hexagonal HfNiC in P6̄2m by PBEsol (remark: doubtful) → ab-plane electron-phonon resistivity at 300 K 128.8 micro-ohm cm, phonon contribution to the c-axis resistivity at 300 K 57.23 micro-ohm cm, electron-phonon coupling constant λ 0.181, electron mean free path at 300 K 8.039 nm
Sc3GeTe2 in P-3m1, on the lattice of Y3GeTe2 by r2SCAN → ab-plane electron-phonon resistivity at 300 K 59.53 micro-ohm cm, phonon contribution to the c-axis resistivity at 300 K 70.92 micro-ohm cm, electron-phonon coupling constant λ 0.349, electron mean free path at 300 K 4.204 nm